Formula & Case & Method & Remark & Reactant adsorption energy before reaction (negative means binding) [eV] & Energy change of reaction, separated reactants to products after desorption [eV] & Final-state energy before desorption, relative to the separated reactants [eV] & Energy change on desorption of the gaseous product [eV] \\
\hline
α-AlF3(01-12) at the hexacoordinated surface site & ligand transfer F* + HBr → Br* + HF, which hands Br to a top Al atom (originally bonded to 6 F), A = 1.92 nm² per surface cell & ωB97M-V//r2SCAN+rVV10 & not checked against measurements & -0.85 & 0.33 & -1.11 & 1.44 \\